Simulation summary

* NbS3-I in P-1, no. 2, Bi_Nb center (site 1 of 2), 1 in 8: rVV10 energy of substitution 3.0 eV
* Ca20InHg11 in Cmm2: HSE06 electronic DOS in a window of about ±0.4 eV centered on the Fermi energy 0.684 states/eV per atom
* ordered Mg0.25Cd0.75Te in Amm2, no. 38, Bi_Cd center (site 1 of 2), 8.33% Bi: B1WC theoretical maximum bandgap in the neighbourhood of the Fermi energy 0.955 eV, theoretical ε(lowest unoccupied) − ε(highest occupied) 0.493 eV, total spin magnetic moment of the cell 0.997 μ_B, largest atomic spin magnetic moment 0.302 μ_B
* In2BiSbTe4 in P2/m, no. 10, neutral V_Te center (next to 1 Bi, 3 In and 2 Sb), 32-atom cell, from the pure elements: PBEsol (remark: doubtful) E_form 1.0 eV
* IrCo5 in Cm, no. 8: PBEsol electronic DOS in a window of about ±0.4 eV centered on the Fermi energy 1.119 states/eV per atom, spin polarization ratio near the Fermi energy -20.59 %, largest atomic spin magnetic moment 1.771 μ_B
* K2Hg2SO3Cl4 in P21/m, no. 11, In_Hg center (next to 2 Cl), 1 in 4: r2SCAN+D4 energy of substitution -0.5 eV
* SrMgGaGe2(100) in I-4m2, no. 119, 6.5 Å film: r²SCAN electronic DOS in a window of about ±0.2 eV centered on the Fermi energy 0.375 states/eV per atom
* Sc4Ir2Au in R-3m, no. 166, Nb_Sc center (11-fold site), 1 in 16: PBEsol electronic DOS in a window of about ±0.4 eV centered on the Fermi energy 0.593 states/eV per atom
* ordered Cd0.5Hg0.5Se0.25Te0.75 in Pmm2, no. 25, Br_Te center (site 1 of 2), 1 in 12: PET-OMat-S+D3(BJ) (machine-learned potential) energy of substitution -0.7 eV
* La3Te4 in I-43d, neutral He interstitial, 28-atom cell: HSE03 electronic DOS in a window of about ±0.4 eV centered on the Fermi energy 0.626 states/eV per atom
* NiSi2P3 in Imm2, (100) surface, 3.5 Å film: r²SCAN vacuum work function 5.4 eV
* Mn5Fe3 in Cmmm, no. 65: r2SCAN+rVV10 (remark: doubtful: the result may owe much to the strain of another method's geometry) electronic DOS in a window of about ±0.4 eV centered on the Fermi energy 0.987 states/eV per atom, spin polarization ratio near the Fermi energy -12.12 %, largest atomic spin magnetic moment 3.392 μ_B
* Mg14CuBi in P-6m2: r2SCAN+D3(BJ) electronic DOS in a window of about ±0.4 eV centered on the Fermi energy 0.349 states/eV per atom
* SrSn2Se3(10-10) in P-3m1, no. 164, 11.1 Å film: r²SCAN conduction band minimum below the vacuum level 4.2 eV
* Ti2Mo2AlC3 in P3m1, no. 156: r²SCAN lattice parameter a 3.038 Å, unit-cell parameter c 23.67 Å
* Sn3GeSi6 in Cm, neutral Si vacancy (site 4 of 6), 30-atom cell, from the pure elements: LAK (remark: doubtful: it includes the strain energy of another functional's geometry) E_form 1.7 eV